Calculated properties

LAK on r²SCAN geometries predicts that an O atom (bonded to 2 In and 1 Ga; 3.53 Å from the defect) at an O vacancy holding one H (charge +1; as H on metal; the missing O was bonded to 2 In and 1 Ga; nearest metals Ga at 1.9 Å, In at 2.1 Å, In at 2.7 Å, In at 3.5 Å and In at 3.6 Å) in a-InGaZnO₄ (remark: such values missed their lab check; a learned potential made the glass) has a C_Q (e²qQ/h) of ¹⁷O of 4.94 MHz. transition-state theory on r²SCAN+rVV10 predicts that the reaction HfCl4 → HfCl3* + Cl* at a full inhibitor layer of benzotriazole (bound by benzotriazole → C6H5N3*; 1.9 per nm²), less one molecule per cell, on bare Ru(0001) surface (1.57 nm² surface unit cell, gas-phase pressure of 10 Pa) (remark: not checked against measurements; with estimated vibrations) has an Arrhenius activation energy referenced to the adsorbed state at 250 °C of 0.12 eV, a log10 A (s⁻¹), reaction from the adsorbed state, 250 °C of 13.1, a log k (base 10, k in s⁻¹) for the surface reaction from the adsorbed state at 250 °C of 12.0, a log10(k_rev/s⁻¹) at 250 °C of 12.2 and a log10(forward TOF / s⁻¹) at 250 °C, without the back reaction of 4.1. LDA on r²SCAN+rVV10 geometries gives Sc_Al–O_N pair at the 180° (101̄0) domain wall in wurtzite AlN (zigzag inversion domain wall IDB*, charge +1, defect on sites (0.333, 0.667, 0) and (0.333, 0.667, 0.5) of the non-polar prototype cell, one defect in every 93 Å² of wall plane, wall held planar throughout its motion) (remark: not checked against measurements; uncorrected for its images' field, which can attract the wall) a barrier to the wall stepping through the defect in the more favorable direction of 2.839 eV, an energy barrier for the DW to step through the point defect, hard direction of motion of 3.328 eV, an E_a for domain-wall motion past the defect (overall, easy direction) of 3.228 eV and an overall migration barrier of the domain wall past the defect in the harder direction of 3.408 eV. HSE06 ΔSCF on r²SCAN+rVV10 geometries predicts that a Hf atom (bonded to 4 O, and to N of the surface) of intact adsorbed Hf(OiPr)4 on β-Si₃N₄(0001) (6.0 NH₂/nm², 6.0 NH/nm²) (0.67 nm⁻² coverage) (remark: its lab check passed, but had no case like this; its calibration, in a metal, may not carry over; less sure for a transition metal in a compound) has a Hf 4f7/2 core-level binding energy (CLBE, from the surface's pre-adsorption vacuum level, aligned to one measured peak) of 20.05 eV. a collision-limit estimate on r²SCAN-D4//PBE0-D3(BJ) gives the gas-phase reaction Ga(NMe2)2(OiPr) → Ga(NMe2)2 + OiPr (remark: not checked against measurements) a log10(k∞,max/s⁻¹) at 200 °C of -19.0, a log10(k∞,max/s⁻¹) at 300 °C of -12.2 and a log10(k∞,max/s⁻¹) at 400 °C of -7.4. HSE06+rVV10 on r²SCAN+rVV10 geometries gives one W atom on free-standing monolayer 1T-PtS2 with two S vacancies, one in each face and as close as they can be (where it lands, in a periodic sheet of 46 atoms) an ε_HOMO relative to E_vac on the atom's side of -6.20 eV and a LUMO level, with the atom-side vacuum level as zero of -5.47 eV. harmonic transition-state theory on optB88-vdW//rev-vdW-DF2 gives the reaction SiH2F* → SiH2* + F* on Si-terminated hexagonal MoSi2(10-11) (remark: the same calculation in rev-vdW-DF2 missed its lab check on barriers; the surface itself rearranges; a pose with a barely broken bond is lower; further bonds break past the saddle) a log10 k_fwd (s⁻¹) at 200 °C of 11.7, a log10 k_fwd (s⁻¹) at 300 °C of 11.8 and a log10 k_fwd (s⁻¹) at 400 °C of 11.9. transition-state theory on optB88-vdW//r²SCAN+rVV10 predicts that the reaction Mo(MeCp)(CO)2(NO) → O* + C8H7MoNO2* (Mo(MeCp)(CO)2(NO) = dicarbonyl(methylcyclopentadienyl)(nitrosyl)molybdenum) at a full inhibitor layer of acetic acid (bound by AcOH → C2H3O2* + ½ H2; 7.4 per nm²), less one molecule per cell, on bare W(110) surface (1.48 nm² surface unit cell, gas-phase pressure of 10 Pa) (remark: not checked against measurements; a product has no bond to the surface, and might desorb; its electronic state is in doubt; with estimated vibrations) has a log10(k_rev/s⁻¹) at 250 °C of -11.6. DFT-HSE06 gives the vacancy-hydrogen pair (V_Zr–Hᵢ) in HZO (HfZrO₄) in Pc (atomically ordered alloy, global-minimum geometry for each charge state q) (remark: not checked against measurements) a ΔV_rel (q = -3, E_F = E_V) of 7.0 Å3, a relaxation volume for q = -3, E_F at the CBM of 1.8 Å3, a sensitivity of the defect formation energy to biaxial tensile strain in the (001) plane, charge state -3, electron chemical potential at the VBM of -67 meV/% and a strain sensitivity of the charged-state formation energy at the VBM, q = -3, uniaxial tensile stress along [100], signed per unit tensile strain of 30 meV/%. ωB97M-V//ωB97X-D3(BJ) predicts that gaseous In(NMe2)2 (name: bis(dimethylamido)indium) (remark: not checked against measurements) has a vertical EA of 1.59 eV, an electron affinity (adiabatic) of 2.05 eV and an anion VDE of 2.31 eV. ωB97X-D3(BJ) gives gaseous Ti(SiH2F)F3 a permanent electric dipole moment (μ) of 1.11 D. HSE06 ΔSCF on r²SCAN+rVV10 geometries gives a C atom (in C4H12N2Sn; bonded to 3 H and N; one of 4 alike) of the adsorbed product of the step O-H* + O-Sn(NMe2)3* → (O)2Sn(NMe2)2* + HNMe2 (earlier: Sn(NMe2)4 binds at O-H and loses NMe2 as HNMe2) on a-SiO₂ (4.1 OH/nm²) (0.69 nm⁻² coverage) (remark: not checked against measurements; one small patch, and a learned potential made the glass; the surface is metastable, as it has a lower form; the product may have lower forms) a C 1s CLS w.r.t. C coordinated to 3 H and 1 N in a free Sn(NMe2)4 molecule of 0.69 eV. ωB97M-V/SMD//B3LYP-D4 with no outer waters gives [Zn(C₃H₆NO₂)(H₂O)₄]⁺ in aqueous solution (octahedral, singlet, ligand bound by 1 amine N and 1 carboxyl O; ligand, in any protonation state: L-alaninate) a HOMO level of -9.900 eV, a LUMO energy (may be a diffuse state) of 0.425 eV, a ΔG_solv (implicit solvent) of -423.0 kJ/mol and a dipole moment μ about the centre of mass of 19.79 D. LAK on r²SCAN geometries gives an In atom (bonded to 6 O; 3.87 Å from the defect) at an O vacancy (charge 0; the missing O was bonded to 3 In and 1 Zn; nearest metals In at 1.8 Å, Zn at 2.4 Å, In at 2.6 Å, In at 2.7 Å and In at 3.0 Å) in amorphous oxide of In and Zn in the atomic ratio 5:1 (remark: such values missed their lab check, which had only other elements; a learned potential made the glass; it may ionize in a larger cell) a ¹¹⁵In C_Q of 228 MHz. r²SCAN + transition-state theory with a kT/h prefactor predicts that an O vacancy near the interface of amorphous ZrO2 on amorphous SiO2 (1.2 Å into the amorphous ZrO2 from interface 1, total charge +2, reaction: H in the O vacancy + H on a nearby anion → the vacancy + H2) (remark: one path at one site in one model; an end point may not be fully relaxed; not checked against measurements) has a base-10 logarithm of the zero-point-corrected forward rate in s⁻¹ at 125 °C of 7.7, a base-10 logarithm of the zero-point-corrected forward rate in s⁻¹ at 400 °C of 10.1, a zero-point-corrected log10 of the reverse reaction rate in s⁻¹ at 125 °C of -2.8 and a zero-point-corrected log10 of the reverse reaction rate in s⁻¹ at 400 °C of 3.8. r²SCAN+rVV10 predicts that a shorted capacitor of polar (Pca21) Hf0.5Zr0.5O2 (001) between N-ended MoN(0001) electrodes (8 cation planes thick, ordered alloy, NiAs-type MoN strained to fit the film, abrupt single-domain model, polarization counted from cubic fluorite, at the interface that the polarization points away from) (remark: not checked against measurements; the electrode is strained by up to 8.1%; an electrode reconstructed; the film reconstructed here) has a density of atomic contacts across the interface between film-side Hf and electrode-side N of 3.8 per nm², a d_min(Hf_film–N_electrode) of 2.33 angstrom, a ⟨d⟩ of Hf(film)–N(electrode) contacts of 2.33 angstrom, a density of atomic contacts across the interface between film-side Zr and electrode-side Mo of 7.6 per nm², a d_min(Zr_film–Mo_electrode) of 3.80 angstrom and a ⟨d⟩ of Zr(film)–Mo(electrode) contacts of 3.82 angstrom. PBE0-D3(BJ)//ωB97X-D3(BJ) gives Cl⁺ fragment ion production via e⁻ + SnCl₄(OH₂) → SnCl₃(OH₂) + Cl⁺ + 2e⁻ in the gas phase (remark: not checked against measurements) a 0 K thermochemical limit for the reaction of 16.34 eV. DFT-HSE06 gives niobium at a substitutional site in silicon-I (total magnetization (μB): 0 for q = +1, 1 for q = 0) a total mass-weighted distortion ΔQ (+1/0) of 9.56 amu^½ Å and a largest atomic displacement between the +1 and 0 charge states of 0.86 angstrom. ωB97M-V//ωB97X-D3(BJ) gives gaseous CO2 (name: carbon dioxide) an ionisation energy (vertical) of 13.79 eV and an adiabatic ionisation potential (AIP) of 13.68 eV. rev-vdW-DF2 gives Zr substituting for W adjacent to V_S in free-standing monolayer 2H-WS₂ (remark: depends on the cell's size; such values missed their lab check) a (0/+) level relative to the valence band maximum of -0.24 eV, a (0/+) level's depth below the conduction band minimum of 2.11 eV and a (+1/0) transition level referenced to vacuum of -6.17 eV. DFT (LDA) predicts that Nb:Hf₀.₅Zr₀.₅O₂, tetragonal P42/nmc, 12.5% cation-site substitution with 3.12% cation-site vacancies as charge compensation (unstressed, disorder represented by a single Zr₁₄Hf₁₃Nb₄O₆₄ quasirandom cell) (remark: not checked against measurements; the tetragonal cell is distorted, and is tetragonal only on average) has a smallest pseudocubic lattice constant of 5.012 angstrom, a middle pseudocubic lattice parameter of 5.013 angstrom and a longest pseudocubic lattice parameter of 5.112 angstrom. DFT-r2SCAN predicts that Cl on O's site in amorphous In-Ga-Zn oxide (In:Ga:Zn = 1:1:2) (at an O site originally bonded to Zn at 1.93 Å, Zn at 2.01 Å, In at 2.08 Å, Zn at 2.11 Å) (remark: a learned potential made the glass; not checked against measurements; one site in one model) has an O vacancy filling energy relative to ½Cl₂ (q = 0 empty, q = +1 filled, E_F at the CBM, negative if exothermic) of -1.94 eV and an O vacancy filling energy relative to ½Cl₂ (q = +2 empty, q = +1 filled, E_F at the CBM, negative if exothermic) of -2.14 eV. DFT-r2SCAN predicts that a near-interface Si dangling bond with Si-Ge, Si-O and Si-Si back bonds in the stack of SiO₂ on Si₀.₅Ge₀.₅(001) biaxially strained to match Si (0.7 Å into the Si0.5Ge0.5 from interface 2, total charge 0, reaction: Si• + H2O → Si-OH + H) (remark: one path at one site in one model; the released atom ends up bonded, not free; not checked against measurements) has a forward barrier height of 0.11 eV. HSE06-D3(BJ)//r²SCAN+rVV10 predicts that the reaction PH2* → PH* + H* (decomposition of an adsorbed fragment; the group's H moves to a surface Ge atom that is two bonds from its site, and its P atom bonds to a surface Ge atom that is two bonds from its site) at the two atoms of one dimer (Ge-PH2 and Ge-H) on otherwise clean Ge(001)-2×1 under −1.5% in-plane strain (2.48 nm² simulation cell) (remark: r2SCAN+rVV10 missed its lab check on barriers; a state with two lone dangling bonds may have a lower, spin-polarized form; its electronic state is in doubt; the path was followed in a higher electronic state) has an activation energy of 1.71 eV and a reverse barrier of 1.11 eV. DFT-r2SCAN predicts that interstitial O at the asymmetric 61.9° grain boundary (1 -5 5)/(-7 -1 1) (Σ17) in bcc Mo (site ranked 38 of 60 from the most stable by a learned potential, 0.71 solute atoms per nm²) (remark: not checked against measurements; may depend on the cell's size) has an impurity segregation energy from the most stable site in the molybdenum bulk (negative if the impurity is bound) of -0.76 eV. a mean-field microkinetic model on r²SCAN+rVV10//rev-vdW-DF2 (worse than guessing on published processes) gives Ir thermal ALD on the Ir(111) surface with Ir(acac)3 as the precursor and N₂O as the co-reactant (doses: 10 Pa for 2 s then 100 Pa for 10 s, with 5 s purges, acac: acetylacetonate) (remark: this model missed its lab check; the model has no sink for the precursor's carbon, so any that stays limits growth; no growth of Ir, with solid C favoured; that may be false, as this functional puts deposition too far uphill) a net GPC (Ir, 100 °C) of 0.00 atoms/nm². PBE0-D3(BJ)//ωB97X-D3(BJ) predicts that the removal of one fluorine atom from an isolated TaF(OH) molecule to leave Ta(OH) (remark: not checked against measurements; a ground state's spin is unsure) has a bond dissociation energy at 0 K of 6.77 eV. PBE0-D3(BJ)//ωB97X-D3(BJ) predicts that the gas-phase ion-pair formation e⁻ + BH2(iPr) → BH(iPr)⁺ (rearranged) + H⁻ + e⁻ (remark: not checked against measurements) has a 0 K thermochemical limit for the reaction of 10.30 eV. PBE0-D3(BJ)//ωB97X-D3(BJ) gives the gas-phase dissociative ionization e⁻ + ZrMeCl3 → ZrCl3 + CH3⁺ + 2 e⁻ (remark: not checked against measurements) a 0 K thermochemical limit for the reaction of 12.94 eV. a mean-field microkinetic model on rev-vdW-DF2 (worse than guessing on published processes) gives thermal ALD of Al3Sc on Al/Sc-terminated Al3Sc(111) from Sc(acac)3, then AlH3(N(CH3)3) (doses: 10 Pa for 2 s then 100 Pa for 10 s, with 5 s purges, acac: acetylacetonate) (remark: this model missed its lab check; the model has no sink for the precursor's carbon, so any that stays limits growth; saturation is unsure, as dense layers rebuild the surface; the cycles deposit an excess of the co-reactant's metal, with solid Al2O3 favoured; the co-reactant alone keeps depositing its own metal) a net GPC (Al, 100 °C) of 230000 atoms/nm², a net GPC (Sc, 100 °C) of 0.00 atoms/nm², a net GPC (Al, 200 °C) of 9.1e+06 atoms/nm² and a net GPC (Sc, 200 °C) of 0.00 atoms/nm². RPBE gives the silicon vacancy at the silicon/titanium-terminated (001) face of TiSi₂ in the C49 structure (ideal bulk termination) (remark: the same calculation in r2SCAN missed its lab check on pure metals' adatoms; this ideal face wouldn't be stable in equilibrium) a hopping barrier along [100] of 0.87 eV, a Q_∥ (E_f + E_m) for diffusion parallel to [100], stoichiometric crystal at 300 °C of 1.69 eV, a migration energy barrier E_m along [100] with respect to the path's lowest metastable configuration of 0.60 eV, a barrier height for migration crosswise to [100] of 1.99 eV and an E_a of diffusion ⊥ [100], formation energy included, stoichiometric crystal at 300 °C of 2.81 eV. DFT-r2SCAN predicts that the 12 non-hydroxyl O atoms (those within 4 Å of the defect) at interstitial H (charge -1; as a hydroxyl; nearest metals Zn at 2.3 Å, Zn at 2.4 Å, Zn at 2.5 Å, In at 2.5 Å and Zn at 2.7 Å) in a-In–Ga–Zn–O with cation ratio In:Ga:Zn = 2:1:3 (remark: not checked against measurements; a learned potential made the glass; it may ionize in a larger cell; metals trap two of the electrons, and in HSE06 such forms are almost never as stable as charge +1; includes a lasting rearrangement of the glass; without the cell's charged background, about 0.2 eV higher per unit of positive charge) has a mean initial-state O 1s core-level shift (CLS) in binding energy vs. the same atoms without the defect of -0.05 eV.